According to DFT-r2SCAN, Sn substituting for Sb in Sc4C2SbP (P-6m2) (1 in 4) (remark: doubtful) has a substitution energy of 0.29 eV.
At the DFT-HSE06 level, Ta5Nb2Ni6 (10-11) (R-3m) (d_slab = 4.2 Å) shows a calculated band gap of 0.00 eV.
According to DFT-HSE06, Na2TaVSe4 (11-20) (P-6m2) (d_slab = 3.5 Å) has a work function of 3.88 eV.
At the DFT-r2SCAN level, the (101) surface of Ni4Cu5 (I4/mmm) (9.5 Å film) shows a work function of 4.54 eV.
At the DFT-HSE06 level, a neutral indium antisite on the manganese site (InMn) in MnIn2GeO6 (R3) (40-atom supercell) (remark: doubtful: the moment doesn't fit the electron count, so bands are partly filled on this k-mesh) shows a calculated widest gap near the Fermi level of 1.389 eV, a calculated gap between filled and empty levels of 0.000 eV, a net spin moment of the cell of 15 μB and a largest spin moment on one atom of 4.328 μB.
According to WC, VRh (101) (P4/mmm) (d_slab = 6.5 Å) has a density of states within about 0.2 eV of the Fermi level of 1.277 states/eV per atom.
At the DFT-HSE06 level, Hf2MoRu (110) (P4/mmm) (d_slab = 6.8 Å) shows a calculated band gap of 0.00 eV.
According to rev-vdW-DF2, MoIr2 (001) (I41/amd) (d_slab = 11.5 Å) has a density of states within about 0.2 eV of the Fermi level of 0.904 states/eV per atom.
As measured, undoped YNbO4 (C2/c) has an optical gap of 4.4 eV (luminescence excitation spectrum). At the DD-RSH-CAM level, rhenium incorporated on the yttrium sublattice (ReY) in fergusonite yttrium orthoniobate (1/8 substitution) (remark: doubtful) shows a calculated widest gap near the Fermi level of 2.576 eV.
At the SevenNet-l3i5 (machine-learned potential) level, a neutral Pb vacancy (site 2 of 4) in Pb4Sn4S7Se (Pm) (32-atom cell, from the pure elements) shows a defect formation energy of 0.79 eV.
According to DFT (LDA), a neutral calcium antisite on the arsenic site (CaAs) in Ca3AsP2 (P-62m) (36-atom supercell) (remark: doubtful) has a net spin moment of the cell of 0.000 μB and a largest spin moment on one atom of 0.000 μB.
At the r²SCAN+D4 level, a neutral indium antisite on the gallium site (InGa) (site 1 of 5) in InGa7P2As6 (Cmm2) (32-atom supercell) shows a calculated widest gap near the Fermi level of 1.150 eV and a calculated gap between filled and empty levels of 1.150 eV.
At the r²SCAN+SOC level, HfTi9Ge6 (P312) shows a density of states within about 0.4 eV of the Fermi level of 0.676 states/eV per atom.
At the PET-OMat-S (machine-learned potential) level, bismuth incorporated on the tin sublattice (BiSn) (site 5 of 5) in SiSn (Cm) (1/15 substitution) shows a substitution energy of 0.78 eV.
According to DFT (LDA), Ag3PS4 (Pmn21) (remark: doubtful: it includes the strain energy of another functional's geometry) has an energy of formation of -0.23 eV per atom.
At the vdW-DF-cx level, Pd8Zn2Sb (110) (C2/m) (d_slab = 7.7 Å) shows a density of states within about 0.2 eV of the Fermi level of 0.436 states/eV per atom.
At the BEEF-vdW level, Ba3Cu2O5 (010) (Immm) (d_slab = 8.1 Å) shows a density of states within about 0.2 eV of the Fermi level of 0.702 states/eV per atom.
According to DFT-r2SCAN, SrMg2Ag4 (100) (I4/mmm) (d_slab = 14.3 Å) has a surface energy of 0.97 J/m².
According to DFT-HSE06, LaFeCN (100) (P4/nmm) (d_slab = 9.0 Å) has a density of states within about 0.2 eV of the Fermi level of 0.245 states/eV per atom.
According to TM, MgYPt2 (110) (P4/mmm) (d_slab = 9.8 Å) (remark: doubtful: it includes the strain energy of another functional's geometry) has a surface energy of 1.28 J/m².
According to r²SCAN+D3(BJ), a neutral magnesium antisite on the tellurium site (MgTe) (4-fold site) in MgGa2Te4 (R-3m) (relative to the pure elements, supercell of 28 atoms) has a defect formation energy of 2.41 eV.
According to DFT-PBEsol, YScCr2O8 (I-4m2) has a lowest optical phonon at the zone centre (negative if imaginary) of 82.38 cm⁻¹.
At the DFT-r2SCAN level, a neutral aluminum vacancy (VAl) (site 1 of 2) in GaAl4Se7 (Pmn21) (24-atom supercell) shows a mean outward shift of the defect site's first shell of neighbours of -0.153 Å and a largest shift of a host atom of 0.935 Å.
According to DFT-r2SCAN, a (11-20) film of Ta2Nb2C3 (about 8 Å thick (on the ordered crystal's own axes), with Ti for the outermost Ta) has a work function of 3.32 eV.